DFT results

HSE06-D3(BJ)//r2SCAN+rVV10 with a ωB97M-V cluster correction run on slab of Si(111) whose top-layer atoms are each capped with one H, etch step (*Si)GeBr3 + H2O(g) → *SiH + GeBr3(OH)(g) (H2O breaking the last Ge-Si back bond), periodic slab with a lateral area of 1.15 nm² (remark: not checked against measurements) finished: adsorption energy E_ads before reaction (negative = exothermic) = -0.23 eV, ΔE_rxn with reactants and products at infinite separation = 0.71 eV, final-state energy relative to the separated reactants (products still adsorbed) = 0.26 eV, desorption energy of the gas-phase product = 0.46 eV